First-principles data

Calculations on Ti2Nb6C4AsP3 (Cm) with r2SCAN yield a calculated bandgap of 0.00 eV.